Simulation summary

Compound; Space group; Method; Bulk modulus [GPa]
Rb4SnS4; P-43m; DFT (LDA); 26